Computed values

| formula | case | theory | remark | result |
|---|---|---|---|---|
| a-InGaZnO4 surface at a coverage of 6.9 OH/nm² | band of the Ga-O stretch of OH bonded to Ga (mixed with the bend of OH bonded to two Zn; the lower in wavenumber of 2 such; 2 modes per cell) at the reacting site before the step O-H* + MoO2Cl2 → O-MoO2Cl* + HCl, 1.2 nm² cell | rev-vdW-DF2 | not checked against measurements; one small patch, and a learned potential made the glass | infrared intensity I⊥ (per cell, field perpendicular to the surface plane) 12 km/mol |
| surface reaction RuCl2(CO)3(ads) → RuCl2(CO)2(ads) + CO(ads) on CH3-covered Ru(0001) (3.9 CH3 per nm²) | 1.02 nm² cell | harmonic transition-state theory on optB88-vdW//rev-vdW-DF2 | the same calculation in rev-vdW-DF2 missed its lab check on clean surfaces' barriers; may be too fast, as any rise to the separated fragments isn't counted | log₁₀ of the reaction probability per gas-surface collision at 300 °C, without blocking by the layer 0.0 |
| gas-phase reaction Hf(NiPr2)(OMe)3 → Hf(OMe)3 + NiPr2 | - | a collision-limit estimate on ωB97M(2)//PBE0-D3(BJ) | not checked against measurements | log10 of an upper bound on the high-pressure rate constant in s⁻¹ at 200 °C -21.3; log10 of an upper bound on the high-pressure rate constant in s⁻¹ at 300 °C -13.9; log10 of an upper bound on the high-pressure rate constant in s⁻¹ at 400 °C -8.7 |
| gas-phase ion-pair formation e⁻ + SnCl2(SMe2) → SnCl(SMe2)⁺ + Cl⁻ + e⁻ | - | CCSD(T)//ωB97X-D3(BJ) | not checked against measurements | thermodynamic threshold energy at 0 K 6.69 eV |